First-principles data

Formula & Space group & Functional & Remark & Result \\
\hline
Cs$_3$PuS$_8$Sm$_3$ & R-3m, rhombohedral & r²SCAN+rVV10 & 4f levels left out & energy above hull 14 meV/atom; density 4.74 g/cm³; net moment without 4f moments 4 μB per formula unit \\
La2Bi7O14 & P1 & r²SCAN+rVV10 & - & electron mass within layers 4.0 m_e; electron density of states mass 7.2 m_e; effective density of conduction states at 300 K 4.8e+20 per cm³; distance to the next conduction band of its spin 2.30 eV; hole mass 5.3 m_e; hole mass within layers 3.8 m_e \\
ekanite (Ca$_2$O$_{20}$Si$_8$Th) & - & r²SCAN & - & electron mass (in the ab plane) 0.56 m_e; electron mass (along c) 0.53 m_e \\
Sc6P5 & C2/m & r²SCAN & - & plasma frequency 2.52 eV; rms Fermi velocity 4.39 ×10⁵ m/s; resistivity times mean free path 34.9 ×10⁻¹⁶ Ω m²; lowest plasma frequency 2.42 eV; highest plasma frequency 2.62 eV; resistivity times mean free path along best axis 32.5 ×10⁻¹⁶ Ω m² \\
HfInIrRh & I-4m2, tetragonal & r²SCAN & - & interband ε2 (0.5 eV) 19; interband ε2 (0.75 eV) 14; interband ε2 (1 eV) 15; interband ε2 (1.25 eV) 14; interband ε2 (1.5 eV) 15; interband ε2 (2 eV) 20 \\
MgCoMn3O8 & C2/m & r²SCAN+U & - & quadrupole coupling size (Co) 142 MHz; highest NQR line (Co) 30.5 MHz \\
Al$_4$Ti$_2$Zr & I4/mmm, tetragonal & r²SCAN & - & mean Bader basin volume (Zr) 16.9 Å³; mean Bader basin volume (Ti) 12.5 Å³; mean Bader basin volume (Al) 19.6 Å³ \\
C$_4$H$_{10}$AuO$_2$PSe$_2$ & Iba2, orthorhombic & r²SCAN+rVV10 & - & field gradient Vzz (P) -2.14 ×10²¹ V/m²; field gradient's asymmetry (P) 0.80 \\
NbBr3Cl & C2/m & r²SCAN+rVV10 & - & formation energy -1.19 eV per atom \\
AuHf & P4/nmm, tetragonal & r²SCAN & - & mean Bader charge (Hf) 1.12 e; mean Bader charge (Au) -1.06 e \\
Cl$_8$Fe$_3$ & C2/m, monoclinic & HSE & - & calculated least direct gap 2.63 eV \\
C$_8$H$_7$FO$_3$ & C2, monoclinic & r²SCAN+rVV10 & - & elastic constant (C44) 3.5 GPa; elastic constant (C55) 7.4 GPa; elastic constant (C66) 1.9 GPa; elastic constant (C15) -1.3 GPa; elastic constant (C25) -1.1 GPa; elastic constant (C35) -4.2 GPa \\
TiTaGeC & P63mc & r²SCAN & - & mean interband ε2 from 800 to 2500 nm 30 \\
Ag$_3$Ga$_8$Sr$_3$ & Immm, orthorhombic & r²SCAN & - & absorption of a small sphere in water (400 to 700 nm) 12 μm²/μm³; absorption of a small sphere in water (700 to 1350 nm) 4.3 μm²/μm³ \\
CdCu$_2$GeSe$_2$Te$_2$ & Fmm2, orthorhombic & r²SCAN+rVV10 & - & band centre from the Fermi level (filled shells, Se 4p) -3.87 eV \\
Cu$_2$Ga$_2$MgSc & P-3m1, trigonal & r²SCAN & - & wavelength (dip in reflectance) 490 nm; reflectance (dip in reflectance) 42 % \\
Ca$_2$Ga$_3$Si & Cm, monoclinic & r²SCAN & - & states at the Fermi level 0.34 per eV per atom \\
SrAl2As2 & P2/m & HSE & - & calculated least direct gap 1.28 eV; calculated band gap with spin-orbit coupling 1.03 eV \\
Sr2Pd2Si & Fdd2 & r²SCAN & - & elastic constant (C11) 80.1 GPa; elastic constant (C12) 55.1 GPa; elastic constant (C13) 37.9 GPa; elastic constant (C22) 102 GPa; elastic constant (C23) 40.9 GPa; elastic constant (C33) 87.5 GPa \\
Na$_3$TiCl$_6$ (sodium hexachlorotitanate(III)) & P2$_1$/c, monoclinic & HSE & - & calculated least direct gap 2.79 eV \\
Cs3Sr2UO6 & C2/m & r²SCAN+U & - & volume 20.2 Å³ per atom \\
Ba$_3$GeO$_4$ & Pmn2$_1$, orthorhombic & r²SCAN & - & field gradient Vzz (Ge) 28.0 ×10²¹ V/m²; field gradient's asymmetry (Ge) 0.65; quadrupole coupling size (Ge) 133 MHz; highest NQR line (Ge) 21.4 MHz \\
B$_5$Y$_2$ & C2/c, monoclinic & r²SCAN & - & nearest neighbours (B–B) 1.64 Å; nearest neighbours (Y–B) 2.59 Å \\
ordered K$_{2.5}$Na$_{0.5}$P & P6$_3$/mmc, hexagonal & r²SCAN+rVV10 & - & calculated band gap 0.48 eV \\